When La6Mg23 (space group Fm-3m) is calculated with DFT (r2SCAN), the plasma frequency is 2.02 eV, the rms Fermi velocity is 2.29 ×10⁵ m/s and the resistivity times mean free path is 30.8 ×10⁻¹⁶ Ω m².